DFT results

According to r2SCAN with HSE06 band edges, Mg on Ba's site in BaMg(CO3)2 (R-3c) (remark: further charges may be stable) has a (+/0) thermodynamic transition level above the valence band edge of 1.08 eV and a (+/0) thermodynamic transition level below the conduction band edge of 5.20 eV.

At the r2SCAN with HSE06 band edges level, nitrogen on the aluminum site in ordered Ga0.25Al0.75N (P-43m, No. 215) shows a (−/2−) thermodynamic transition level above the valence band edge of 4.23 eV and a (−/2−) thermodynamic transition level below the conduction band edge of 0.40 eV.